Calculated properties

Compound  Symmetry  Functional  Calculated minimum vertical gap between the valence and conduction bands [eV]  Calculated energy gap including spin-orbit interaction [eV]
Rb3Ac2AuS4  P2/m, #10  HSE06  0.65  0.67